{"compound": "Ga2WN4", "space_group": "Pmn21, #31", "method": "r²SCAN", "net moment [μB/atom]": 0.00}
{"compound": "PtTi2O6", "space_group": "P2/m, #10", "method": "r²SCAN", "net moment [μB/atom]": 0.00}